| formula | system | theory | remark | result |
|---|---|---|---|---|
| amorphous SiO<sub>2</sub> with 4.1 OH/nm² | reaction O-H* + NiCp2 → O-Ni(C5H5)* + CpH (NiCp2 = bis(cyclopentadienyl)nickel), 1.45 nm² periodic slab model | r2SCAN+rVV10 | not checked against measurements; one patch of a glass that a learned potential made; the reference surface relaxed to a lower form; the slab has a lower form | ΔE<sub>r</sub> for forming the adsorbed products from the non-interacting reactants -0.33 eV; net reaction energy with reactants and products at infinite separation 0.47 eV; ΔE, separated reactants → separated products, annealed surface 0.27 eV; gaseous product desorption energy 0.80 eV |
| hydroxylated monoclinic HfO2(-111), with 2.3 terminal OH and 2.3 bridging OH per nm² | reaction O-H* + Hf(NMe2)4 → O-Hf(NMe2)3* + HNMe2 (Hf(NMe2)4 = tetrakis(dimethylamido)hafnium) at a full inhibitor layer of aniline (bound by aniline + OH* → C6H6N* + H2O; 4.6 per nm²), less one molecule per cell,, 1.31 nm² cell | ωB97M-V//r2SCAN+rVV10 | not checked against measurements; a higher saddle may lie on the way; from a constrained structure, not a true saddle | energy of the transition state with respect to the separated reactants 2.68 eV; ΔE‡ (from the adsorbed state) 3.55 eV; transition-state energy difference between the inhibited and uninhibited surfaces (inhibited − uninhibited, each at its best site) 5.72 eV |
| clean TiN(100) surface | RuO4 adsorbed on a full inhibitor layer of butyltrihydroxysilane (bound by Si(nBu)(OH)3 → SiC4H11O3* + ½ H2; 5.6 per nm²), 1.78 nm² periodic slab model | transition-state theory on rev-vdW-DF2//r2SCAN+rVV10 | not checked against measurements; with estimated vibrations | molecular desorption activation energy from the local Arrhenius slope at 250 °C 0.37 eV; log10 k<sub>des</sub> (k<sub>des</sub> in s⁻¹) for desorption of the intact molecule at 150 °C 11.0; log10 k<sub>des</sub> (k<sub>des</sub> in s⁻¹) for desorption of the intact molecule at 250 °C 11.8; log10 k<sub>des</sub> (k<sub>des</sub> in s⁻¹) for desorption of the intact molecule at 350 °C 12.4 |
| W (110), bare | SiH3(NSi2H6) adsorbed on a full inhibitor layer of butanethiol (bound by BuSH → C4H9S* + ½ H2; 6.1 per nm²), less one molecule per cell,, 1.48 nm² surface unit cell, gas-phase pressure of 10 Pa | transition-state theory on r2SCAN+rVV10 | not checked against measurements; the reference layer relaxed to a lower form; with estimated vibrations | lg θ<sub>eq</sub> for molecular adsorption at 250 °C, with no reactions considered -9.0 |
| Cu (111), bare | reaction Cu-[C4H11Si]* + HfCl4 → Cu-HfCl3* + [C4H11Si]Cl at a full inhibitor layer of butylsilane (bound by SiH3(nBu) → SiC4H11* + ½ H2; 6.1 per nm²), 1.48 nm² surface unit cell, gas-phase pressure of 10 Pa | transition-state theory on optB88-vdW//r2SCAN+rVV10 | not checked against measurements; a surface atom is drawn up, over an unknown barrier; from a constrained structure, not a true saddle; with estimated vibrations | lg(k/s⁻¹) for the reaction starting from the adsorbed state, 250 °C -52.6 |
| Ru (0001), bare | reaction imidazole → N2C3H3* + H* (by N-H scission), 1.01 nm² periodic slab model | r2SCAN+rVV10 | this method missed its lab check on barriers | ΔE‡ (from the adsorbed state) 0.77 eV; energy of the transition state with respect to the separated reactants -1.27 eV |
| bare Mo(110) | reaction [C12H28NSi]* + Mo(CO)6 → [C12H28NSi]Mo(CO)5* + CO at a full inhibitor layer of (dimethylamino)dimethyl(octyl)silane (bound by SiMe2(nOct)(NMe2) → SiC12H28N* + ½ H2; 2.6 per nm²), 1.54 nm² cell, gas at 10 Pa | transition-state theory on optB88-vdW//r2SCAN+rVV10 | not checked against measurements; from a constrained structure, not a true saddle; its electronic state is in doubt; with estimated vibrations | Arrhenius activation energy of the surface reaction starting from the adsorbed state at 250 °C 1.53 eV; lg(k/s⁻¹) for the reaction starting from the adsorbed state, 250 °C -5.8; decadic logarithm of the reverse reaction rate constant, k in s⁻¹, at 250 °C 3.7; log10 of the reactive sticking coefficient at 250 °C -15.8 |